First-principles data

Formula; Symmetry; experiment; Theory; Result
hexagonal BaVS3; -; density = 4.28 g/cm³ (hexagonal, X-ray diffraction); DFT-PBE; "ρ 4.22 g/cm3; decomposition energy ΔE_d (compound minus competing phases) 14 meV/atom; atomization energy per atom 4.68 eV/atom; N(E_F) 0.77 per eV per atom"
SrFe2(SeO3)4; P2/m; -; r2SCAN+U; ρ 4.26 g/cm3
CsBrCl; I4/mmm; -; DFT (r2SCAN); "ρ 3.28 g/cm3; decomposition energy ΔE_d (compound minus competing phases) 5 meV/atom; atomization energy per atom 2.65 eV/atom"
Ca3Mg5Si4; Pm; -; DFT (r2SCAN); "ρ 2.24 g/cm3; decomposition energy ΔE_d (compound minus competing phases) 25 meV/atom; atomization energy per atom 3.20 eV/atom; N(E_F) 0.05 per eV per atom"